Computed values

With HSE06 with spin-orbit coupling, we obtain for In<sub>2</sub>Te<sub>3</sub> (space group Imm2) (cell and ions relaxed in r2SCAN+rVV10) a computed band gap of 0.85 eV. Experimentally, In2Te3 (α, F-43m) has a band gap of 1.1 eV (298 K).